Computed values

With r2SCAN molecular dynamics, we obtain for one impact of a neutral 35 eV Ar atom on Cl-Si(100)(2×1) with one Si-Cl bond on each dimer atom (incident along the normal, aimed at a point 0.1 Å from the highest Si atom, on a line that passes 0.75 Å from Cl 1.9 Å above the top and 0.10 Å from Si at the top, slab at 0 K) (remark: one trajectory, not a mean) a kinetic energy of the atoms that stay (at the run's end, after 554 fs) of 7.09 eV, a gain in potential energy (at the run's end, after 554 fs) of 11.71 eV and an energy carried off by the damping that stands for the surrounding solid (at the run's end, after 554 fs) of 14.48 eV. Calculations on one impact of a neutral 6.8 eV Xe atom on clean (111) surface of platinum (incident at 30° from the normal, on a line that passes 0.68 Å from Pt at the top and 1.95 Å from Pt at the top, slab at 0 K) with r2SCAN molecular dynamics (remark: one trajectory, not a mean) yield a kinetic energy of the atoms that stay (at the run's end, after 384 fs) of 1.84 eV, a gain in potential energy (at the run's end, after 384 fs) of 1.43 eV and an energy carried off by the damping that stands for the surrounding solid (at the run's end, after 384 fs) of 1.37 eV.